[a collision-limit estimate on ωB97M(2)//PBE0-D3(BJ)] gas-phase reaction MoCl4(NCMe)2 → MoCl3(NCMe)2 + Cl, NCMe: acetonitrile (remark: not checked against measurements; a ground state's spin is unsure): log10 of an upper bound on the high-pressure rate constant in s⁻¹ (200 °C) = -14.3, log10 of an upper bound on the high-pressure rate constant in s⁻¹ (300 °C) = -8.9, log10 of an upper bound on the high-pressure rate constant in s⁻¹ (400 °C) = -5.1
[LAK on r2SCAN geometries] low-density amorphous InGaZnO4 (4.75 g/cm³), In atom (bonded to 4 O; 1.98 Å from the defect) at an O vacancy (charge +2; the missing O was bonded to 1 In and 2 Ga; nearest metals In at 2.0 Å, Ga at 2.7 Å, Ga at 3.0 Å, Ga at 3.2 Å and Ga at 3.7 Å) (remark: such values missed their lab check, which had only other elements; a learned potential made the glass; includes a lasting rearrangement of the glass): quadrupole coupling C_Q of ¹¹⁵In = 277 MHz
[harmonic transition-state theory on optB88-vdW//rev-vdW-DF2] HN(CH3)2(ads) → N(CH3)2(ads) + H(ads) on Si-terminated CoSi2(111) (remark: the same calculation in rev-vdW-DF2 missed its lab check on barriers): log10 of the forward rate constant in s⁻¹ (200 °C) = 5.7, log10 of the forward rate constant in s⁻¹ (300 °C) = 7.1, log10 of the forward rate constant in s⁻¹ (400 °C) = 8.1, log10 of the backward rate constant in s⁻¹ (300 °C, per site at unit coverages) = 6.7, log10 of the reaction probability per collision from the gas (300 °C) = -0.2
[r2SCAN+rVV10] hydroxylated α-cristobalite SiO2(101) (single silanols, 4.9 OH/nm²), O atom (in C2H8GaHfO3; bonded to Ga and Hf; accepting an H bond from O) of the adsorbed product of the step Hf-O-H* + GaMe3 → Hf-O-GaMe2* + CH4 (earlier: HfCl4 binds at O-H and loses Cl as HCl, then H2O replaces the grafted group's Cl with OH, releasing HCl (three times)), surface concentration Γ = 0.61 nm⁻² (remark: the product may have lower forms): bond length O-Ga = 1.91 Å, bond length O-Hf = 1.95 Å, hydrogen-bond length from H to its acceptor (accepted from O) = 1.66 Å, height above the adsorbate-free surface's top heavy atom = 1.3 Å
[LAK on r2SCAN geometries] amorphous Ga-Zn-O with Ga:Zn = 1:2, O atom (neighbours Ga at 1.83 Å (which has 3 O), Zn at 1.95 Å (4 O), Zn at 2.01 Å (4 O); 3.25 Å from the defect) at an O vacancy (charge +1; the missing O was bonded to 1 Ga and 3 Zn; nearest metals Ga at 1.7 Å, Zn at 1.8 Å, Zn at 2.6 Å, Zn at 2.6 Å and Zn at 3.5 Å) (remark: not checked against measurements; a learned potential made the glass; this form is never the stable one in HSE06): isotropic ¹⁷O hyperfine coupling = -47.6 MHz, principal ¹⁷O hyperfine value (smallest in size) = -35.3 MHz, principal ¹⁷O hyperfine value (middle in size) = -35.8 MHz, principal ¹⁷O hyperfine value (largest in size) = -71.6 MHz
[HSE06] zinc-blende SiGe (F-43m), Re on Si's site, an ordered alloy, net spin 1 μB at charge 0 and 0 μB at charge -1 (remark: such values missed their lab check): relaxation energy (charge 0, from the geometry of charge -1) = 0.05 eV, Huang Rhys factor (charge 0, from the geometry of charge -1) = 1.9, effective phonon energy (charge 0, along the 0/-1 configuration coordinate) = 26 meV, relaxation energy (charge -1, from the geometry of charge 0) = 0.05 eV, Huang Rhys factor (charge -1, from the geometry of charge 0) = 1.9, effective phonon energy (charge -1, along the 0/-1 configuration coordinate) = 26 meV
[r2SCAN+rVV10] fluorinated monoclinic ZrO2(-111), with 18.0 F per nm², etch step *ZrF4 + HCl(g) → *ZrF4-Cl + H (on 1 O) (HCl splitting its H-Cl bond), at a site with one Zr that starts bonded to O at 1.97, O at 1.99, O at 2.24, F at 2.02, F at 2.07, F at 2.16 and F at 2.36 Å, 1.33 nm² cell (remark: the product is barely a minimum; the surface is metastable, as it has a lower form): length of the new Zr-Cl bond in the product = 2.50 Å
[PBEsol] Si(100)-(2×1):H with one H bonded to each Si of every dimer, band of the symmetric Si-O stretch of O bonded to C and Si (mixed with the Si-C stretch of CH2 bonded to C and Si; one mode per cell) at the reacting site after the step Si-H* + Si(nPr)(OMe)3 → Si-Si(nPr)(OMe)2* + MeOH, cell area 1.2 nm² (remark: the product may have lower forms): mean length of the stretching bonds = 1.656 Å